At the rev-vdW-DF2//r²SCAN+rVV10 level, the etch step (*O)3Si(OH) + HF(g) + H2O(g) → (*O)2SiF(OH) + *OH + H2O(g) (HF breaking the Si-O back bond, with H2O as the proton's relay) on amorphous SiO2 with 1.4 free OH per nm² (at the Si that starts bonded to O at 1.62, O at 1.64, O at 1.64 and O at 1.66 Å, whose 1.66 Å bond breaks, 1.45 nm² cell) (remark: not checked against measurements; one patch of a glass that a learned potential made; one site of one small amorphous model; the surface is metastable, as it has a lower form) shows a pre-reaction coadsorption energy of the two molecules (negative values indicate binding) of -1.17 eV, a relative energy of the separated products (separated reactants = 0) of -1.91 eV, a reaction energy ΔE at the most favourable site found (isolated reactants to isolated products) of -1.98 eV, an energy of reaction from infinitely separated reactants to surface-bound products prior to desorption of -2.54 eV and a desorption energy of the gas-phase product of 0.64 eV. At the rev-vdW-DF2//r²SCAN+rVV10 level, the etch step (*N)Si(OH)3 + H2O(g) + H2O(g) → *NH + H2O(g) + Si(OH)4(g) (H2O breaking the last Si-N back bond, with a second H2O as the proton's relay; once the site has reacted with 2 H2O; the site also has a dative bond to *NH2) on (10-10) surface of β-Si₃N₄ terminated by NH₂ (4.5 nm⁻²) and NH (4.5 nm⁻²) (cell area 1.32 nm²) (remark: not checked against measurements) shows a pre-reaction coadsorption energy of the two molecules (negative values indicate binding) of -1.30 eV, a relative energy of the separated products (separated reactants = 0) of -0.19 eV, an energy of reaction from infinitely separated reactants to surface-bound products prior to desorption of -1.73 eV and a desorption energy E_des of both gas-phase products of 1.54 eV.